Simulation summary

compound, space group, theory, remark, result
VAu5As, P4/mmm, PET-OMat-S (machine-learned potential), not the ground state; without LO-TO splitting, highest zone-center phonon frequency 161 cm-1
EuLiP, P63/mmc, SCAN+rVV10, -, formation energy -1.18 eV/atom